Q: What does r²SCAN shifted to the HSE06 gap give for bismuth metasilicate (Bi2SiO5) (Pnma, no. 62)?
A: The static refractive index n(0) is 2.12, the optical permittivity ε_opt is 4.48, the refractive index at 589 nm is 2.18, the Δn (long-wavelength limit) is 0.079, the birefringence at a wavelength of 589 nm is 0.089 and the V-number is 25.

Q: What does r²SCAN shifted to the HSE06 gap give for Ba2TmRuO6 (Fm-3m) (remark: 4f levels left out)?
A: The static refractive index n(0) is 2.27, the optical permittivity ε_opt is 5.14, the refractive index at 589 nm is 2.42, the E_onset (direct absorption, α = 1/μm) is 2.89 eV, the theoretical onset–gap separation (E_onset − E_gap) is 0.71 eV and the E_onset (direct absorption, α = 10/μm) is 2.98 eV.

Q: What does r²SCAN+U shifted to the HSE06 gap give for CeAl2CmO6 (Imm2, no. 44)?
A: The static refractive index n(0) is 2.00, the optical permittivity ε_opt is 3.99, the refractive index at 589 nm is 2.03, the Δn (long-wavelength limit) is 0.029, the birefringence at a wavelength of 589 nm is 0.029 and the V-number is 51.

Task: estimate the r²SCAN+U shifted to the HSE06 gap result for Cr2P5O16 (P2/c, no. 13).
Answer: static refractive index n(0) 2.37, optical permittivity ε_opt 5.63, refractive index at 589 nm 1.58, Δn (long-wavelength limit) 1.086, birefringence at a wavelength of 589 nm 0.489 and E_onset (direct absorption, α = 1/μm) 0.64 eV

Q: What does r²SCAN shifted to the HSE06 gap give for Y4MnOS6 (P6_3mc, no. 186)?
A: The static refractive index n(0) is 2.50, the optical permittivity ε_opt is 6.23, the refractive index at 589 nm is 2.62, the Δn (long-wavelength limit) is 0.051, the birefringence at a wavelength of 589 nm is 0.068 and the V-number is 16.

Task: estimate the r²SCAN+rVV10 shifted to the HSE06 gap result for C2H2KN5O2 (P21/c).
Answer: static refractive index n(0) 1.68, optical permittivity ε_opt 2.82, refractive index at 589 nm 1.71, Δn (long-wavelength limit) 0.198, birefringence at a wavelength of 589 nm 0.210 and V-number 33

Task: estimate the r²SCAN+rVV10 shifted to the HSE06 gap result for RbScGa2Cl6 (R3).
Answer: static refractive index n(0) 1.87, optical permittivity ε_opt 3.51, refractive index at 589 nm 1.94, Δn (long-wavelength limit) 0.036, birefringence at a wavelength of 589 nm 0.046 and V-number 19

Q: What does r²SCAN+rVV10 shifted to the HSE06 gap give for C21H19N3O4 (P1)?
A: The static refractive index n(0) is 1.79, the optical permittivity ε_opt is 3.20, the refractive index at 589 nm is 1.84, the Δn (long-wavelength limit) is 0.356, the birefringence at a wavelength of 589 nm is 0.411 and the V-number is 19.

Task: estimate the r²SCAN shifted to the HSE06 gap result for MgZnSi2O6 orthopyroxene.
Answer: static refractive index n(0) 1.66, optical permittivity ε_opt 2.74, refractive index at 589 nm 1.67, Δn (long-wavelength limit) 0.012, birefringence at a wavelength of 589 nm 0.013 and V-number 72

Task: estimate the r²SCAN shifted to the HSE06 gap result for Ba2YO3F (P4/nmm, no. 129).
Answer: static refractive index n(0) 1.83, optical permittivity ε_opt 3.34, refractive index at 589 nm 1.86, Δn (long-wavelength limit) 0.020, birefringence at a wavelength of 589 nm 0.020 and V-number 41

Q: What does r²SCAN shifted to the HSE06 gap give for NaMgCuH4 (P2_1/m, no. 11)?
A: The static refractive index n(0) is 2.03, the optical permittivity ε_opt is 4.13, the refractive index at 589 nm is 2.12, the Δn (long-wavelength limit) is 0.086, the birefringence at a wavelength of 589 nm is 0.105 and the V-number is 16.

Task: estimate the r²SCAN shifted to the HSE06 gap result for RbBeH3 (P2_1/c, no. 14).
Answer: static refractive index n(0) 1.58, optical permittivity ε_opt 2.50, refractive index at 589 nm 1.61, Δn (long-wavelength limit) 0.011, birefringence at a wavelength of 589 nm 0.013 and V-number 35